formula & symmetry & method & remark & mixing energy relative to ZrPtGe and HfPtGe in the F-43m structure [meV atom⁻¹] \\
\hline
HfZrPt2Ge2 & P-4m2 & HSEsol & doubtful: it includes the strain energy of another functional's geometry & -0.390 \\